Computed values

Zn$_2$Au$_4$LaMg (R$\bar{3}$m), neutral La monovacancy, 32-atom cell | HISS | DOS near E$_F$ (about ±0.4 eV): 0.345 states/eV per atom
Ge$_4$SiC (I$\bar{4}$m2), neutral Si interstitial, 30-atom cell | AM05 | DOS near E$_F$ (about ±0.4 eV): 0.076 states/eV per atom
Sr2TiRuO6 (Fm-3m), K substituting for Sr, 1 in 8 | r2SCAN meta-GGA | DOS near E$_F$ (about ±0.4 eV): 0.184 states/eV per atom | spin polarization around the Fermi energy: -96.85 % | net spin magnetisation per cell: 9 Bohr magnetons | max. atomic spin moment m$_s$: 1.368 Bohr magnetons
Pt$_4$YCa$_3$ (I4/mmm) | DFT (PBEsol) | DOS near E$_F$ (about ±0.4 eV): 0.311 states/eV per atom
SrMn2Si2 (Fmmm) | r2SCAN meta-GGA | DOS near E$_F$ (about ±0.4 eV): 0.454 states/eV per atom | spin polarization around the Fermi energy: -12.69 % | modulus of rigidity (Hill average): 56.37 GPa | Hill Young's modulus E$_H$: 132.5 GPa | max. atomic spin moment m$_s$: 3.933 Bohr magnetons | polycrystalline Poisson's ratio ν (Hill average): 0.175
YRuZn2 (I4/mmm), Hg substituting for Zn, 1 in 16 | BLYP | DOS near E$_F$ (about ±0.4 eV): 0.378 states/eV per atom
ZnMgSr (P31m), neutral Mg interstitial, 27-atom cell | r2SCAN meta-GGA | DOS near E$_F$ (about ±0.4 eV): 0.671 states/eV per atom
MAX-phase GaV$_2$C, substitutional Fe on the vanadium site, 1 in 16 | r2SCAN meta-GGA | DOS near E$_F$ (about ±0.4 eV): 0.556 states/eV per atom | spin polarization around the Fermi energy: -2.65 % | max. atomic spin moment m$_s$: 2.479 Bohr magnetons
Ni7Ge4 (P-6m2), neutral Ge vacancy (10-fold site), 33-atom cell | r2SCAN meta-GGA | DOS near E$_F$ (about ±0.4 eV): 0.614 states/eV per atom
SnGe$_4$ (I4$_1$/a), substitutional In on the Sn site, 1 in 6 | HISS | DOS near E$_F$ (about ±0.4 eV): 0.137 states/eV per atom
Ni$_{12}$Y (I4/mmm), neutral H in an interstitial position, 26-atom cell | r2SCAN meta-GGA | DOS near E$_F$ (about ±0.4 eV): 1.124 states/eV per atom | spin polarization around the Fermi energy: -69.04 % | net spin magnetisation per cell: 13.54 Bohr magnetons | max. atomic spin moment m$_s$: 0.718 Bohr magnetons
Ni$_2$FePt$_2$Si$_2$ (C2/m) | AM05 | DOS near E$_F$ (about ±0.4 eV): 0.760 states/eV per atom | spin polarization around the Fermi energy: -39.16 % | max. atomic spin moment m$_s$: 2.227 Bohr magnetons
CaZn2Ga3 (P6/mmm), Al substituting for Zn, 1 in 12 | HSE06 hybrid DFT | DOS near E$_F$ (about ±0.4 eV): 0.299 states/eV per atom
CoPtNi2Si5 (P3m1), Ge substituting for Si (site 5 of 5), 1 in 20 | r2SCAN+SOC | DOS near E$_F$ (about ±0.4 eV): 0.364 states/eV per atom
Mo$_3$Ge$_2$Si$_4$ (I4/mmm), substitutional Bi on the Ge site, 10% Bi | SG4 | DOS near E$_F$ (about ±0.4 eV): 0.186 states/eV per atom
D022 VAl3 (I4/mmm), Ti substituting for Al (site 2 of 2), 1 in 27 | r2SCAN+SOC | DOS near E$_F$ (about ±0.4 eV): 0.289 states/eV per atom
Ta$_2$PtS$_2$Se$_4$, 2D slab | HSE06 hybrid DFT | DOS near E$_F$ (about ±0.4 eV): 0.091 states/eV per atom
LiNiH3 (Pm-3m) | WC | DOS near E$_F$ (about ±0.4 eV): 0.156 states/eV per atom
anti-NiAs-type NbN, substitutional As on the Nb site, 1 in 24 | DFT (PBEsol) | DOS near E$_F$ (about ±0.4 eV): 0.227 states/eV per atom
Ni$_4$PdPtFe$_6$ (P4mm), substitutional Cu on the Ni site (site 3 of 4), 12.5% Cu | DFT-LDA | DOS near E$_F$ (about ±0.4 eV): 0.964 states/eV per atom | spin polarization around the Fermi energy: -34.39 %
TaZr$_2$Se$_6$ (P$\bar{1}$), substitutional Br on the Se site (next to 2 Ta and 1 Zr), 1 in 24 | SOGGA11 | DOS near E$_F$ (about ±0.4 eV): 0.306 states/eV per atom
Al$_{12}$Ru (Im$\bar{3}$) | DFT (PBEsol) | DOS near E$_F$ (about ±0.4 eV): 0.289 states/eV per atom
Pd2AgSn (Fm-3m) | HSE06 hybrid DFT | DOS near E$_F$ (about ±0.4 eV): 0.311 states/eV per atom | modulus of rigidity (Hill average): 27.55 GPa | Hill Young's modulus E$_H$: 77.54 GPa | c$_{11}$: 148.2 GPa | c$_{12}$: 134.6 GPa | c$_{44}$: 62.87 GPa
Ga$_3$NiSc$_3$Si$_2$ (P31m) | HSE06 hybrid DFT | DOS near E$_F$ (about ±0.4 eV): 0.347 states/eV per atom